First-principles data

formula & space group & case & functional & result \\
\hline
barium lead tin oxide (BaPbSn2O6) & Pmm2 & - & DFT-r2SCAN & maximum first-shell bond length around lead 2.591 angstrom \\
Be3 Pb3 S2 Se4 & Cm & +0.75% uniaxial strain parallel to [010] & DFT-r2SCAN & maximum first-shell bond length around lead 3.104 angstrom; mean transverse normal strain -0.173 % \\